Formula; Space group; Case; Functional; Remark; Voronoi atomic spin population ρ [electrons]
HfO2; No. 29; complex of substitutional scandium on the hafnium site and a hydrogen interstitial defect (Sc_Hf–H_i), charge -1, spin 1/2, about C1 symmetry, nucleus: Hf with 7 O at 2.04 to 2.26 Å, 2.6 Å from the atom with the most spin; PBEsol on HSE06 geometries; "this charge is never the stable one; the electron may be partly the host's own"; 0.169